PBE0-D3(BJ) on r2SCAN+rVV10 geometries run on a-SnO₂, reaction Sn-O + HF → Sn-F + H-O of one molecule with one Sn-O bond, single 2.05 Å bond picked for low TS energy, attacked Sn 5-fold coordinated by O, leaving O 3-fold coordinated by Sn with its other bonds at 106° and 126° to this one (remark: the same calculation in r2SCAN+rVV10 missed its lab check on reaction energies; a learned potential made the glass; other bonds change too; the search is unsure in glasses with a metal; the molecule falls apart with no barrier; the attacked bond doesn't fully break) finished: ΔE_r with respect to the isolated gas molecule and the empty glass host (exothermic if < 0) = -1.05 eV
RPBE//r2SCAN+rVV10 run on bare C54-phase TiSi₂(001), reaction Ru(chd)(CO)3 → Ru(CO)3* + chd* (with further changes of bonds; Ru(chd)(CO)3 = tricarbonyl(1,3-cyclohexadiene)ruthenium), simulation cell cross-section 1.57 nm² (remark: not checked against measurements; other bonds change too; the slab has a lower form) finished: reaction energy from the separated reactants to the adsorbed products = -0.42 eV
rev-vdW-DF2 run on cyclo[CCCH₂CH₂CCCH₂CH]* → CCH₂CH₂CCCH₂CHC* on Ru(0001) (remark: not checked against measurements) finished: energy of reaction with all species adsorbed separately = -0.95 eV
optB88-vdW//rev-vdW-DF2 run on surface reaction BHCl₂_ads → BHCl_ads + Cl_ads on single-crystal Rh(211) (remark: not checked against measurements) finished: energy of reaction with all species adsorbed separately = -0.95 eV
optB88-vdW//rev-vdW-DF2 run on the reaction cyclo[CH(O)CHCHCHCHCH]* → C6H6* + O* on Mo(321) (remark: not checked against measurements) finished: energy of reaction with all species adsorbed separately = -1.56 eV
HSE06-D3(BJ)//r2SCAN+rVV10 run on amorphous Ta₂O₅ surface with an OH density of 4.7 nm⁻², reaction O-H* + MoO2Cl2 → O-MoOCl2(OH)*, simulation cell cross-section 1.27 nm² (remark: not checked against measurements; one patch of a glass that a learned potential made; other bonds change too; the slab has a lower form) finished: ΔE, separated reactants → adsorbed products, annealed surface = -1.95 eV
PBE0-D3(BJ) on r2SCAN+rVV10 geometries run on a-Si₂N₂O, reaction Si-N + H2 → Si-H + H-N of one molecule with one Si-N bond, single site chosen for a low-energy TS and product: bond length 1.88 Å, Si under attack bound to 4 N, departing N bound to 3 Si with angles of 89° and 156° to that bond (remark: the same calculation in r2SCAN+rVV10 missed its lab check on reaction energies; a learned potential made the glass) finished: ΔE_r with respect to the isolated gas molecule and the empty glass host (exothermic if < 0) = -0.94 eV
rev-vdW-DF2 run on step in which adsorbed CH₃C(CH₃)N and adsorbed O react to give adsorbed CH₃C(CH₂)N and adsorbed OH on Ni(111) (remark: not checked against measurements) finished: energy of reaction with all species adsorbed separately = 0.34 eV
rev-vdW-DF2//r2SCAN+rVV10 run on otherwise H-covered Si(110), reaction SiHCl(g) → SiHCl* (addition to dangling bonds; the Si atom bridges the two sites) at two bonded surface atoms (bare Ge and bare Ge), 1.25 nm² cell (remark: not checked against measurements) finished: E_rxn (product vs. separated reactants) = -2.05 eV
RPBE//r2SCAN+rVV10 run on bare TiN(100), reaction HCOOH → O2CH* + H* (by O-H scission, with the H going to the surface's N), 1.16 nm² cell (remark: not checked against measurements) finished: reaction energy from the separated reactants to the adsorbed products = -0.78 eV
rev-vdW-DF2//r2SCAN+rVV10 run on amorphous Al2O3 with 7.2 OH per nm², reaction C4H10O3P* + H2O → BuPO3H2 + OH* at a full inhibitor layer of butylphosphonic acid (bound by BuPO3H2 + OH* → PC4H10O3* + H2O; 5.4 per nm²), 1.11 nm² cell (remark: r2SCAN+rVV10 missed its lab check on layers' densities and losses; one patch of a glass that a learned potential made; other bonds change too; the reference surface relaxed to a lower form; the slab has a lower form) finished: reaction energy to the fully separated products, referenced to the separated reactants = 1.26 eV
ωB97M-V//r2SCAN+rVV10 run on hydroxylated monoclinic ZrO2(-111), with 4.5 bridging OH per nm², carrying the product of O-H* + MoO2Cl2 → O-MoO2Cl* + HCl, reaction MoO2Cl* + H2 → (MoO2Cl·H2)* (with its H-H bond parted), 1.33 nm² cell (remark: not checked against measurements; a structure isn't fully relaxed; the precursor's own reaction is doubtful) finished: reaction energy from the separated reactants to the adsorbed products = -0.91 eV
RPBE//rev-vdW-DF2 run on scission of surface-bound SiHN(CH₃)₂ into surface-bound N(CH₃)₂ and SiH on W(110) (remark: not checked against measurements) finished: energy of reaction with all species adsorbed separately = -0.44 eV
r2SCAN+rVV10 run on methyl-terminated amorphous SiO₂ with residual OH (2.8 Si-CH₃ and 1.4 OH per nm²), a model of SiOCH, reaction [C5H9O2]* + Ru(EtCp)2 → EtCp* + [C5H9O2]Ru(EtCp) (Ru(EtCp)2 = bis(ethylcyclopentadienyl)ruthenium) at a full inhibitor layer of pivalic acid (bound by tBuCOOH + OH* → C5H9O2* + H2O; 0.7 per nm²), simulation cell cross-section 1.45 nm² (remark: not checked against measurements; one patch of a glass that a learned potential made; the slab may have a lower form) finished: reaction energy to the fully separated products, referenced to the separated reactants = 2.90 eV
r2SCAN+rVV10//rev-vdW-DF2 run on dissociation of adsorbed SiF₃N(CH₃)₂ into adsorbed N(CH₃)₂ and SiF₃ on the Si-terminated CoSi₂(111) surface (remark: not checked against measurements) finished: energy of reaction with all species adsorbed separately = -0.86 eV
optB88-vdW//rev-vdW-DF2 run on C–O bond scission of adsorbed CO to C* and O* on Co(0001) (remark: not checked against measurements) finished: energy of reaction with all species adsorbed separately = 0.55 eV